{"compound": "Sr2Pd2ZnGa", "space_group": "Ibam", "method": "r²SCAN", "field gradient Vzz (Sr) [×10²¹ V/m²]": 0.76, "field gradient's asymmetry (Sr)": 0.58, "quadrupole coupling size (Sr) [MHz]": 5.63, "highest NQR line (Sr) [MHz]": 0.912, "field gradient Vzz (Pd) [×10²¹ V/m²]": 1.56, "field gradient's asymmetry (Pd)": 0.93}
{"compound": "C10H10Br2HgN6O2", "space_group": "P-1", "method": "r2SCAN+rVV10", "field gradient Vzz (O) [×10²¹ V/m²]": -13.9, "field gradient's asymmetry (O)": 0.44, "quadrupole coupling size (O) [MHz]": 8.57, "highest NQR line (O) [MHz]": 2.48, "field gradient Vzz (Br) [×10²¹ V/m²]": 31.5, "field gradient's asymmetry (Br)": 0.48}
{"compound": "C13H13F2IN2", "space_group": "P-1", "method": "r2SCAN+rVV10", "field gradient Vzz (I) [×10²¹ V/m²]": 122, "field gradient's asymmetry (I)": 0.10, "quadrupole coupling size (I) [MHz]": 2029, "highest NQR line (I) [MHz]": 608}
{"compound": "BaYPd8B2", "space_group": "P6/mmm", "method": "r²SCAN", "field gradient Vzz (B) [×10²¹ V/m²]": -0.71, "field gradient's asymmetry (B)": 0.00, "quadrupole coupling size (B) [MHz]": 0.692, "highest NQR line (B) [MHz]": 0.346}
{"compound": "La2RuAg", "space_group": "P4/mmm", "method": "r²SCAN", "field gradient Vzz (La) [×10²¹ V/m²]": -6.65, "field gradient's asymmetry (La)": 0.00, "quadrupole coupling size (La) [MHz]": 33.1, "highest NQR line (La) [MHz]": 7.10, "field gradient Vzz (Ru) [×10²¹ V/m²]": 0.80, "field gradient's asymmetry (Ru)": 0.00}
{"compound": "CsAt2F", "space_group": "P4/mmm", "method": "r2SCAN+rVV10", "field gradient Vzz (F) [×10²¹ V/m²]": 7.19, "field gradient's asymmetry (F)": 0.00}
{"compound": "Mo3Rh2Pt2", "space_group": "P-1", "method": "r²SCAN", "field gradient Vzz (Rh) [×10²¹ V/m²]": 0.84, "field gradient's asymmetry (Rh)": 0.85}
{"compound": "Ca2ScPt4Al3", "space_group": "P-4m2", "method": "r²SCAN", "field gradient Vzz (Ca) [×10²¹ V/m²]": 1.25, "field gradient's asymmetry (Ca)": 0.05, "quadrupole coupling size (Ca) [MHz]": 1.24, "highest NQR line (Ca) [MHz]": 0.265, "field gradient Vzz (Sc) [×10²¹ V/m²]": 2.27, "field gradient's asymmetry (Sc)": 0.00}
{"compound": "C10H20MnO12", "space_group": "P-1", "method": "r2SCAN+U+rVV10", "field gradient Vzz (Mn) [×10²¹ V/m²]": 2.57, "field gradient's asymmetry (Mn)": 0.47, "quadrupole coupling size (Mn) [MHz]": 20.5, "highest NQR line (Mn) [MHz]": 5.91}
{"compound": "C13H17ClN2O", "space_group": "P-1", "method": "r2SCAN+rVV10", "field gradient Vzz (O) [×10²¹ V/m²]": 17.0, "field gradient's asymmetry (O)": 0.87, "quadrupole coupling size (O) [MHz]": 10.5, "highest NQR line (O) [MHz]": 2.85, "field gradient Vzz (Cl) [×10²¹ V/m²]": 3.61, "field gradient's asymmetry (Cl)": 0.36}
{"compound": "Zr2TiZn2", "space_group": "Cmmm", "method": "r²SCAN", "field gradient Vzz (Zr) [×10²¹ V/m²]": -6.26, "field gradient's asymmetry (Zr)": 0.38, "quadrupole coupling size (Zr) [MHz]": 26.6, "highest NQR line (Zr) [MHz]": 7.77, "field gradient Vzz (Ti) [×10²¹ V/m²]": 1.49, "field gradient's asymmetry (Ti)": 0.39}
{"compound": "Tl2MnSb2S6", "space_group": "C2/m", "method": "r2SCAN+rVV10", "field gradient Vzz (Sb) [×10²¹ V/m²]": 2.16, "field gradient's asymmetry (Sb)": 0.43, "quadrupole coupling size (Sb) [MHz]": 28.4, "highest NQR line (Sb) [MHz]": 8.24}
{"compound": "Ca2NiIr4P3", "space_group": "P-4m2", "method": "r²SCAN", "field gradient Vzz (Ca) [×10²¹ V/m²]": -0.95, "field gradient's asymmetry (Ca)": 0.84, "quadrupole coupling size (Ca) [MHz]": 0.942, "highest NQR line (Ca) [MHz]": 0.187, "field gradient Vzz (Ni) [×10²¹ V/m²]": 1.31, "field gradient's asymmetry (Ni)": 0.00}
{"compound": "NiPt12Cu3", "space_group": "P4/mmm", "method": "r²SCAN", "field gradient Vzz (Ni) [×10²¹ V/m²]": 5.97, "field gradient's asymmetry (Ni)": 0.00, "quadrupole coupling size (Ni) [MHz]": 23.4, "highest NQR line (Ni) [MHz]": 11.7}
{"compound": "BaAcInS4", "space_group": "P21/m", "method": "r2SCAN+rVV10", "field gradient Vzz (Ba) [×10²¹ V/m²]": -5.82, "field gradient's asymmetry (Ba)": 0.33, "quadrupole coupling size (Ba) [MHz]": 33.2, "highest NQR line (Ba) [MHz]": 16.9, "field gradient Vzz (In) [×10²¹ V/m²]": -4.67, "field gradient's asymmetry (In)": 0.33}
{"compound": "ZnMnIn4S8", "space_group": "Cm", "method": "r2SCAN+rVV10", "field gradient Vzz (Zn) [×10²¹ V/m²]": -1.77, "field gradient's asymmetry (Zn)": 0.38, "quadrupole coupling size (Zn) [MHz]": 5.22, "highest NQR line (Zn) [MHz]": 1.52, "field gradient Vzz (Mn) [×10²¹ V/m²]": 0.88, "field gradient's asymmetry (Mn)": 0.14}
{"compound": "Ta6NbRu2", "space_group": "C2/m", "method": "r²SCAN", "field gradient Vzz (Nb) [×10²¹ V/m²]": -1.54, "field gradient's asymmetry (Nb)": 0.27, "quadrupole coupling size (Nb) [MHz]": 11.9, "highest NQR line (Nb) [MHz]": 1.98, "field gradient Vzz (Ru) [×10²¹ V/m²]": 6.67, "field gradient's asymmetry (Ru)": 0.03}
{"compound": "Cs2UAs2O9", "space_group": "Pmmn", "method": "r²SCAN", "field gradient Vzz (U) [×10²¹ V/m²]": 95.0, "field gradient's asymmetry (U)": 0.08}
{"compound": "MnTi(PO4)2", "space_group": "P21/m", "method": "r2SCAN+U", "field gradient Vzz (Mn) [×10²¹ V/m²]": -7.44, "field gradient's asymmetry (Mn)": 0.20, "quadrupole coupling size (Mn) [MHz]": 59.4, "highest NQR line (Mn) [MHz]": 17.7, "field gradient Vzz (Ti) [×10²¹ V/m²]": 5.68, "field gradient's asymmetry (Ti)": 0.71}
{"compound": "C15H16ClN3O4", "space_group": "P-1", "method": "r2SCAN+rVV10", "field gradient Vzz (Cl) [×10²¹ V/m²]": -0.75, "field gradient's asymmetry (Cl)": 0.78, "quadrupole coupling size (Cl) [MHz]": 1.48, "highest NQR line (Cl) [MHz]": 0.811}
{"compound": "CaNiCuP2", "space_group": "I-4m2", "method": "r²SCAN", "field gradient Vzz (Ca) [×10²¹ V/m²]": -0.46, "field gradient's asymmetry (Ca)": 0.00, "quadrupole coupling size (Ca) [MHz]": 0.451, "highest NQR line (Ca) [MHz]": 0.097, "field gradient Vzz (Ni) [×10²¹ V/m²]": 1.03, "field gradient's asymmetry (Ni)": 0.00}
{"compound": "ScTa2NbC4", "space_group": "P2/m", "method": "r²SCAN", "field gradient Vzz (Sc) [×10²¹ V/m²]": 0.26, "field gradient's asymmetry (Sc)": 0.30, "quadrupole coupling size (Sc) [MHz]": 1.36, "highest NQR line (Sc) [MHz]": 0.289, "field gradient Vzz (Nb) [×10²¹ V/m²]": -2.55, "field gradient's asymmetry (Nb)": 0.30}
{"compound": "AgZn2Ga", "space_group": "Imm2", "method": "r²SCAN", "field gradient Vzz (Ag) [×10²¹ V/m²]": -0.92, "field gradient's asymmetry (Ag)": 0.20, "field gradient Vzz (Zn) [×10²¹ V/m²]": -1.24, "field gradient's asymmetry (Zn)": 0.77, "quadrupole coupling size (Zn) [MHz]": 3.65, "highest NQR line (Zn) [MHz]": 1.00}
{"compound": "PdAl2", "space_group": "Pnma", "method": "r²SCAN", "field gradient Vzz (Pd) [×10²¹ V/m²]": 5.27, "field gradient's asymmetry (Pd)": 0.43, "quadrupole coupling size (Pd) [MHz]": 84.1, "highest NQR line (Pd) [MHz]": 24.4}
{"compound": "Ti2PdP2", "space_group": "P63/mmc", "method": "r²SCAN", "field gradient Vzz (Ti) [×10²¹ V/m²]": -0.20, "field gradient's asymmetry (Ti)": 0.00, "quadrupole coupling size (Ti) [MHz]": 1.18, "highest NQR line (Ti) [MHz]": 0.254}
{"compound": "La15Ge9O", "space_group": "P63mc", "method": "r²SCAN", "field gradient Vzz (O) [×10²¹ V/m²]": -0.07, "field gradient's asymmetry (O)": 0.00, "quadrupole coupling size (O) [MHz]": 0.044, "highest NQR line (O) [MHz]": 0.013}
{"compound": "TlCuPaS4", "space_group": "P21/m", "method": "r²SCAN", "field gradient Vzz (Tl) [×10²¹ V/m²]": -8.48, "field gradient's asymmetry (Tl)": 0.25, "field gradient Vzz (Cu) [×10²¹ V/m²]": -4.23, "field gradient's asymmetry (Cu)": 0.80, "quadrupole coupling size (Cu) [MHz]": 22.5, "highest NQR line (Cu) [MHz]": 12.4}
{"compound": "GdBi4O8", "space_group": "Cm", "method": "r²SCAN", "field gradient Vzz (Gd) [×10²¹ V/m²]": 7.85, "field gradient's asymmetry (Gd)": 0.14, "quadrupole coupling size (Gd) [MHz]": 241, "highest NQR line (Gd) [MHz]": 121}
{"compound": "Y2InN", "space_group": "P63/mmc", "method": "r²SCAN", "field gradient Vzz (Y) [×10²¹ V/m²]": 1.63, "field gradient's asymmetry (Y)": 0.00, "field gradient Vzz (In) [×10²¹ V/m²]": -31.4, "field gradient's asymmetry (In)": 0.00, "quadrupole coupling size (In) [MHz]": 586, "highest NQR line (In) [MHz]": 97.6}
{"compound": "Zr2NbSn", "space_group": "P4/mmm", "method": "r²SCAN", "field gradient Vzz (Zr) [×10²¹ V/m²]": 1.34, "field gradient's asymmetry (Zr)": 0.00, "quadrupole coupling size (Zr) [MHz]": 5.72, "highest NQR line (Zr) [MHz]": 1.72, "field gradient Vzz (Nb) [×10²¹ V/m²]": 7.28, "field gradient's asymmetry (Nb)": 0.00}
{"compound": "SrH4P2O6", "space_group": "P-1", "method": "r2SCAN+rVV10", "field gradient Vzz (Sr) [×10²¹ V/m²]": -5.42, "field gradient's asymmetry (Sr)": 0.79, "quadrupole coupling size (Sr) [MHz]": 40.0, "highest NQR line (Sr) [MHz]": 6.31}
{"compound": "BaPdSn3", "space_group": "I4mm", "method": "r²SCAN", "field gradient Vzz (Ba) [×10²¹ V/m²]": 2.02, "field gradient's asymmetry (Ba)": 0.00, "quadrupole coupling size (Ba) [MHz]": 11.5, "highest NQR line (Ba) [MHz]": 5.77}